When a surface Ta atom (bonded to 5 N and H, and to C of the adsorbate; 0.6 Å below the adsorbate-free surface's top heavy atom) beside intact adsorbed AlMe2(OiPr) on adsorbate-free cubic-phase TaN(100) with structural distortion (coverage 0.65 per nm²) is calculated with r2SCAN ΔSCF on r2SCAN+rVV10 geometries (remark: its lab check passed, but had no case like this; the thin slab distorts; the surface is metastable, as it has a lower form; the slab is probably too thin, so it may be 0.4 eV off), the core-level Ta 4f7/2 binding-energy shift (relative to the substrate's own line) is -0.15 eV, the initial-state part of the Ta 4f7/2 shift (relative to the substrate's own line) is -0.24 eV and the final-state (screening) part of the Ta 4f7/2 shift (relative to the substrate's own line) is 0.09 eV.